Be2 Cd2 S3 Se1 in Amm2, #38, at 7.5 GPa; optB86b-vdW; average volume per atom: 18 Å^3/atom
As4 Be1 Mg1 Sn2 in I4̄2m, #121; DFT (r2SCAN); average volume per atom: 25 Å^3/atom
Br1 Cl5 Cs1 In2 Y1 in P1, #1; DFT (PBEsol); mean nearest-neighbour (NN) separation for bromine: 2.786 Å
BiTeF in P63mc; hybrid DFT (HSE06) (remark: doubtful); conduction-band effective mass: 0.29 m0
Al2 Mg6 Sr1 in P4/mmm, #123; DFT (PBEsol) (remark: without LO-TO splitting); highest-frequency Γ mode without LO–TO splitting: 332 cm⁻¹
Ag1 Cl6 Cs2 Y1 in Fm3̄m, #225; DFT (r2SCAN); crystallographic density Dx: 3.652 g/cm3; average nearest-neighbour interatomic distance: 2.869 Å; a: 10.71 Å; mean Y-site bond distance (CN = 6): 2.627 Å [observed: a = 10.693 Å (elpasolite (cubic K2NaAlF6 type), powder X-ray diffraction)]
Bi1 Cu2 Tl1 in Pmmn, #59; optB86b-vdW (remark: doubtful: it includes the strain energy of another functional's geometry); formation energy: 0.2 eV atom⁻¹
Cu1 Sc2 Si2 in P4/mbm, #127; PET-OMAD-S (machine-learned potential); bulk modulus: 102 GPa
1T-niobium disulphide; GFN1-xTB (tight binding); DOS near EF (about ±0.4 eV): 0.934 states/eV per atom
iodine trifluoride (IF₃) in Cmc2₁, #36; HSE06+D3(BJ); calculated Eg^dir: 3.857 eV
Cs1 Ga2 O4 Rb1 in I4̄, #82; r²SCAN+D4; formation energy: -2.0 eV atom⁻¹
As1 Ga1 Na1 in C2/m, #12, at 3 GPa; HSE12; calculated Eg^dir: 1.440 eV
SrMg2Bi2 in P-3m1; r²SCAN+SOC; formation energy: -0.7 eV atom⁻¹
Cs2 K1 Rb1 Se2 in P4̄m2, #115; MACE-MPA-0 (machine-learned potential); second-order elastic constant C44: 9.35 GPa; ν_VRH: 0.281; polycrystalline P-wave velocity: 3.256 km/s; polycrystalline transverse sound velocity: 1.796 km/s; θD^el: 164.8 K
Al3ScO6 in R-3; DFT (PBEsol) (remark: doubtful); direction-averaged hole mass mh (harmonic mean): 4.246 m0
Co4SiGe in P4/mmm; DFT (PBEsol) (remark: doubtful); net spin moment: 0.1 μB per atom